Calculated properties

1. C54 RuAl₂, Zn(Ru), 1 in 8: HSE06 calculated HOMO-LUMO energy gap ΔEHL 0.000 eV
2. Sr4CaO5 (I4/m), Cu substituting for Ca, 1 in 4: HSE06 calculated HOMO-LUMO energy gap ΔEHL 3.238 eV, net spin magnetic moment per cell 1 Bohr magnetons, largest atomic spin magnetic moment 0.703 Bohr magnetons
3. LiNbO3-type zinc metatitanate, Fe(Ti), 1 in 8: PBEsol calculated HOMO-LUMO energy gap ΔEHL 0.000 eV
4. Cs2SnCl4Br2 (I4/mmm): HSE06 calculated HOMO-LUMO energy gap ΔEHL 3.284 eV
5. copper metasilicate (CuSiO₃) (Pmma), Sc(Cu), 25% Sc: DD-RSH-CAM (remark: not the ground state) calculated HOMO-LUMO energy gap ΔEHL 3.865 eV, net spin magnetic moment per cell 2 Bohr magnetons, largest atomic spin magnetic moment 0.891 Bohr magnetons
6. zincblende indium antimonide: SOGGA calculated HOMO-LUMO energy gap ΔEHL 0.000 eV
7. tantalum tetrachloride (TaCl₄) (C2/m), Va(Cl)× (site 1 of 3), 40-atom cell: evGW@r2SCAN calculated HOMO-LUMO energy gap ΔEHL 2.318 eV
8. kesterite CZTSe: r2SCAN calculated HOMO-LUMO energy gap ΔEHL 0.075 eV
9. MgCu₂SnSe₄ (I4̄): HSE06 calculated HOMO-LUMO energy gap ΔEHL 1.095 eV
10. stannite-type copper zinc germanium sulfide, vanadium on the Zn site, 1 in 4: LDA (remark: doubtful: the moment doesn't fit the electron count, so bands are partly filled on this k-mesh) calculated HOMO-LUMO energy gap ΔEHL 0.000 eV
11. open-framework silicon (Si24), Ag(Si) (site 1 of 3), 4.17% Ag: HSE06 calculated HOMO-LUMO energy gap ΔEHL 0.000 eV
12. HfSe₅ (Cmcm): HSE06+D3(BJ) calculated HOMO-LUMO energy gap ΔEHL 0.030 eV
13. Ca₄IrO₆ (R3̄c), Ge(O), 1 in 24: r2SCAN0 calculated HOMO-LUMO energy gap ΔEHL 1.943 eV, net spin magnetic moment per cell 2 Bohr magnetons, largest atomic spin magnetic moment 0.574 Bohr magnetons
14. YRhZn4 (F-43m), neutral Rh vacancy, 24-atom cell: EV93 calculated HOMO-LUMO energy gap ΔEHL 0.000 eV
15. TaV₂MoO₆ (P1): vdW-DF-C09 (remark: doubtful) calculated HOMO-LUMO energy gap ΔEHL 0.101 eV
16. Ca₄ZnSn₂ (R3̄m): r2SCAN+rVV10 calculated HOMO-LUMO energy gap ΔEHL 0.000 eV
17. In₂GaAs₂Sb (Pm): WC calculated HOMO-LUMO energy gap ΔEHL 0.043 eV
18. Ca3Co2O6 (R-3c), Mg substituting for Co (site 1 of 2), 1 in 8: HSE06 calculated HOMO-LUMO energy gap ΔEHL 1.752 eV, net spin magnetic moment per cell 13 Bohr magnetons, largest atomic spin magnetic moment 3.024 Bohr magnetons
19. Ge5Si (P21), neutral Ge vacancy (site 2 of 5), 24-atom cell: LDA calculated HOMO-LUMO energy gap ΔEHL 0.000 eV
20. MgZnIn₄O₈ (R3m), Va(O)× (next to 2 In, 1 Mg and 1 Zn), 28-atom cell: r2SCANh calculated HOMO-LUMO energy gap ΔEHL 1.057 eV
21. Hg4SiSe6 (Cc): PBEsol calculated HOMO-LUMO energy gap ΔEHL 0.055 eV
22. Ra₂AsI (R3̄m), Va(I)×, 28-atom cell: TASK calculated HOMO-LUMO energy gap ΔEHL 1.599 eV
23. MnAlB (C2/m), Va(Al)×, 36-atom cell: r2SCAN calculated HOMO-LUMO energy gap ΔEHL 0.000 eV
24. In₂Ga₄P₃Sb₃ (P3m1): AM05 calculated HOMO-LUMO energy gap ΔEHL 0.000 eV
25. inverse perovskite Ba₃PbO: vdW-DF calculated HOMO-LUMO energy gap ΔEHL 0.000 eV
26. CuAl₂AsSe₂ (I4̄m2), Bi(Se), 1 in 10: evGW0@r2SCAN calculated HOMO-LUMO energy gap ΔEHL 0.627 eV
27. AgIn₃P₂Se₂ (P4̄m2), Tl(In) (next to 4 P), 1 in 12: optB88-vdW calculated HOMO-LUMO energy gap ΔEHL 0.000 eV
28. W2O3I4 (P-1): AM05 calculated HOMO-LUMO energy gap ΔEHL 0.000 eV
29. Rb₂H₂SeO₂Cl₄ (Cmc2₁), Liᵢ×, 44-atom cell: HSE06 calculated HOMO-LUMO energy gap ΔEHL 2.129 eV, net spin magnetic moment per cell 1 Bohr magnetons, largest atomic spin magnetic moment 0.212 Bohr magnetons
30. inverse perovskite Sr₃SnO, Ge(Sn), 1 in 7: r2SCAN+rVV10 calculated HOMO-LUMO energy gap ΔEHL 0.017 eV
31. In₅P₂AsSb₂ (Cm), Se(P), 1 in 6: LDA calculated HOMO-LUMO energy gap ΔEHL 0.000 eV
32. CuB₂SnO₆ (P1̄), S(O) (site 1 of 3), 1 in 18: HSE06 calculated HOMO-LUMO energy gap ΔEHL 2.555 eV, net spin magnetic moment per cell 3 Bohr magnetons, largest atomic spin magnetic moment 0.792 Bohr magnetons